a-SiO2 terminated by OH at an areal density of 4.1 nm⁻², band of the antisymmetric Si-O stretch of OH bonded to Si (mixed with the bend of OH bonded to Si; motion of the slab's own bonds; one mode per cell) at the reacting site before the step O-H* + SiMe3Cl → O-SiMe3* + HCl, cell area 1.5 nm² by r2SCAN+rVV10 (remark: not checked against measurements; one small patch, and a learned potential made the glass) → IR band intensity per simulation cell (electric field along the surface normal) 39 km/mol
Si(001)-2×1 with adsorbed H on all spectator sites, band of the Ge-H stretch of GeH bonded to Ge and two Si (one mode per cell) at the reacting site after the step SbH3(g) → SbH2* + H* (at the two atoms of one dimer (bare Ge and bare Ge)), cell area 2.4 nm² by rev-vdW-DF2 (remark: not checked against measurements; the product may have lower forms) → IR band intensity per simulation cell (electric field along the surface normal) 20 km/mol